{"formula": "pristine (1̄11) facet of m-ZrO₂", "case": "F atom (bonded to 2 Zr of the surface) of reacted ClF3 (split into ClF (on O and Zr) and 2 × F (on Zr)), adsorption density 0.75 nm⁻²", "xc": "PBEsol ΔSCF on r2SCAN+rVV10 geometries", "remark": "not checked against measurements; other products may be lower", "core-level F 1s binding-energy shift (relative to F bonded to Cl in gaseous ClF3, a mean over 3 such atoms) [eV]": -3.54}
{"formula": "hydroxylated m-HfO₂(1̄11) termination (per nm²: 2.3 terminal OH, 2.3 μ-OH, 2.3 H₂O)", "case": "F atom (bonded to Hf of the surface; accepting 2 H bonds from O) of reacted HF (split into F (on Hf) and H (on O)), adsorption density 0.76 nm⁻²", "xc": "HSE06 ΔSCF on r2SCAN+rVV10 geometries", "remark": "not checked against measurements; other products may be lower", "core-level F 1s binding-energy shift (relative to F bonded to H in gaseous HF) [eV]": -4.95}
{"formula": "clean anatase TiO₂(101) surface", "case": "F atom (bonded to Ti of the surface; F-surface Ti 1.75 Å) of reacted XeF2 (split into Xe (with no bond to the surface) and 2 × F (on Ti)), adsorption density 0.86 nm⁻²", "xc": "PBEsol ΔSCF on r2SCAN+rVV10 geometries", "remark": "not checked against measurements; other products may be lower", "core-level F 1s binding-energy shift (relative to F bonded to Xe in gaseous XeF2) [eV]": -1.75}